First-principles data

At the r2SCAN+D3(BJ) level, antimony on the tellurium site (next to 3 W) in orthorhombic MoWSe2Te2 (No. 25) (substitution level 1/8) shows an a-axis length of 3.417 Å, a b-axis length of 13.61 Å, a c lattice constant of 5.920 Å, an average bond length at the dopant site (3 nearest neighbors) of 2.747 Å and a change in cell volume per atom of -0.543 %. At the SevenNet-l3i5 (machine-learned potential) level, zirconium on the platinum site in cubic Pt3Co (No. 221) (substitution level 1/24) shows a substitution energy E_sub of -2.67 eV. According to r2SCAN, Ta2Nb2CN3 (P-3m1) has a volume of 11.0 Å³/atom. According to r2SCAN+SOC, La4Ru4SnGeSi2 (I4mm) has a formation energy per atom of -0.74 eV per atom. According to LDA, Te substituting for P in a sheet of RhPCl2 (1 in 9) (remark: doubtful: it includes the strain energy of another functional's geometry) has a substitution energy E_sub of 1.80 eV. According to AM05, monoclinic CdNa6Ge2 (No. 12) has an electronic DOS in a window of about ±0.4 eV centered on the Fermi energy of 0.186 states/eV per atom. According to optB88-vdW, tetragonal YMg5Ba4 (No. 123) has a calculated band gap E_g of 0.00 eV. According to r2SCAN, Mo substituting for Mg in wurtzite MgTe (P63mc) (1 in 24) has a net μ_spin per cell of 4 Bohr magnetons and a highest spin moment of any atom of 3.055 Bohr magnetons.